Calculations on rhombohedral ordered Rb₂S₀.₅Te₀.₅ in R3̄m with LDA yield a V/N of 41.2 Å³ per atom.